Computed values

lead tin selenide (Pb2SnSe3) (space group I4/mmm, no. 139), (100) surface, 6.4 Å thick; r2SCAN+rVV10 (remark: doubtful: it includes the strain energy of another functional's geometry); E_surf 0.7 J m-2
(010)-oriented Al2GaAs2Sb surface (space group Cm, no. 8), 6.3 Å thick; DFT-PBE; average nearest-neighbor distance 2.510 Å; film thickness measured between the outermost atomic centers 4.852 Å; smallest interatomic separation 2.452 Å
(100)-oriented ordered Ga0.2Al0.8Sb surface (space group Imm2, no. 44), 8.7 Å thick; DFT (LDA); ionization potential 5.0 eV
GaIn2PAs2 (space group P3m1, no. 156), neutral P vacancy, periodic cell with 24 atoms; DFT (LDA) (remark: doubtful); total spin magnetic moment of the cell 0.187 μB; maximum local spin moment 0.034 μB